DFT results

At the DFT-PBEsol level, Ca1 Mg3 O12 Ti4 in Pm (remark: doubtful: the cell and its end members may not have kept one structure) shows an energy of mixing from CaTiO3 and MgTiO3 in the Pnma structure of 14.51 meV/atom. At the DFT (r2SCAN) level, Ca3 Mg1 O12 Ti4 in Pm (remark: doubtful: the cell and its end members may not have kept one structure) shows an energy of mixing from CaTiO3 and MgTiO3 in the Pnma structure of 17.39 meV/atom.